Computed values

PBE0-D3(BJ) on r2SCAN+rVV10 geometries run on amorphous Hf2Si2O5N2, reaction Si-O + H2O → Si-OH + H-O of one molecule with one Si-O bond, lowest found in a search over such bonds (remark: the same calculation in r2SCAN+rVV10 missed its lab check on reaction energies; a learned potential made the glass; the search is unsure in glasses with a metal; includes a lasting rearrangement of the glass) finished: reaction energy ΔE referenced to the isolated molecule and the bare glass, negative if favorable = -1.15 eV
a collision-limit estimate on CCSD(T)//PBE0-D3(BJ) run on gas-phase reaction InMe2(OSiH3) → InMe(OSiH3) + Me (remark: not checked against measurements) finished: log10(k∞,max/s⁻¹) at 200 °C = -10.7, log10(k∞,max/s⁻¹) at 300 °C = -5.7, log10(k∞,max/s⁻¹) at 400 °C = -2.1
TASK run on single oxygen vacancy with 2 extra Cl near the amorphous SiO₂/amorphous InGaZnO₄ heterointerface (model 2), a-InGaZnO₄ side of interface 1, d = 1.2 Å (remark: one site in one model; one charge is only metastable; includes a wider rearrangement of the stack; the same calculation in HSE06 missed its lab check) finished: defect level (+1/0) above EV of a-InGaZnO₄ = -0.58 eV
r2SCAN+rVV10 run on Cl on Se's site in free-standing monolayer 1T-SnSe2 finished: stable defect charge q (EF = midgap) = 1 e
DFT (r2SCAN) run on amorphous multicomponent oxide with In, Ga and Zn cations in a mole ratio of 5:1:6, O atom (bonded to 2 In and 1 Zn; 2.70 Å from the defect) at interstitial H (charge +1; as a hydroxyl; nearest metals In at 2.6 Å, In at 2.6 Å, In at 2.7 Å, In at 2.8 Å and Zn at 3.5 Å) (remark: such values missed their lab check; a learned potential made the glass; includes a lasting rearrangement of the glass) finished: ¹⁷O quadrupole coupling C_Q (eQV_zz/h) = 5.03 MHz, electric-field-gradient (EFG) asymmetry η = 0.67
DFT-PBEsol run on wurtzite AlN co-doped with Ga (16.7% of cation sites) and Lu (16.7% of cation sites), unstressed single-domain crystal, disorder represented by a single Al₃₂Ga₈Lu₈N₄₈ quasirandom cell (remark: the same calculation in r2SCAN+rVV10 missed its lab check) finished: d33 = 9.8 pm/V, d31 = -4.0 pm/V, d15 = -3.7 pm/V, thin-film piezoelectric coefficient d33,f along c, substrate-clamped = 6.34 pm/V
PBE0-D3(BJ)//ωB97X-D3(BJ) run on EI fragmentation Hf(SiCl₃)Cl₃ + e⁻ → [SiCl₃]⁺ + HfCl₃ + 2e⁻ (gas phase) (remark: not checked against measurements) finished: thermodynamic threshold (T = 0 K) = 10.67 eV
scalar-relativistic r2SCAN run on isolated system of one neutral silicon atom and one neutral bismuth atom, lowest electronic state found, relative to the separated-atom limit (remark: not checked against measurements; lacks spin-orbit coupling, which matters here) finished: interatomic potential energy U(r) at r = 1 Å = 144.9 eV, interatomic potential energy U(r) at r = 1.1 Å = 94.43 eV, interatomic potential energy U(r) at r = 1.2 Å = 62.53 eV, interatomic potential energy U(r) at r = 1.3 Å = 41.58 eV, interatomic potential energy U(r) at r = 1.4 Å = 27.38 eV, interatomic potential energy U(r) at r = 1.5 Å = 17.54 eV
a collision-limit estimate on ωB97M(2)//PBE0-D3(BJ) run on gas-phase reaction Ir(thd)(cod) → Ir(thd) + cod, cod: 1,5-cyclooctadiene, thd: 2,2,6,6-tetramethyl-3,5-heptanedionato (remark: not checked against measurements) finished: log10(k∞,max/s⁻¹) at 200 °C = -35.9, log10(k∞,max/s⁻¹) at 300 °C = -25.9, log10(k∞,max/s⁻¹) at 400 °C = -19.0
DFT (r2SCAN) run on Pb_i in amorphous InGaZnO₄, cell average, taking the minimum-energy configuration from each cell (remark: not checked against measurements; a learned potential made the glass; inside a band) finished: (+4/+2) transition level above the valence band = -0.04 eV
rev-vdW-DF2 run on fragmentation of an adsorbed star-shaped C4 cluster into adsorbed CCC and a carbon adatom on silicon-terminated CoSi₂(111), star-C4: three bare carbon atoms around a fourth (remark: this method missed its lab check; the surface itself rearranges) finished: intrinsic activation energy of the surface step, from the adsorbed reactant = 1.32 eV
DFT-PBEsol run on ZnInGaO4 (space group R3m), Fe on Ga's site, ordered model, charge +1, 4 unpaired electrons finished: minimum principal value of the onsite force-constant tensor Φii of the iron atom = 19.9 eV/Å², middle eigenvalue of the on-site force-constant matrix of Fe = 19.9 eV/Å², on-site force constant of Fe along the stiffest direction = 25.1 eV/Å²